| compound | space group | theory | enthalpy of formation [eV per atom] |
|---|---|---|---|
| TiCu5 | Cmmm | DFT (r2SCAN) | 0.0 |
| B2 VRu | No. 221 | DFT (PBEsol) | -0.2 |